According to PBE+U, YMnTeO6 in C2/c has an average volume per atom of 13 Å³ per atom.
According to DFT (PBEsol), Cu5Co3 in Im-3m has an average volume per atom of 11 Å³ per atom.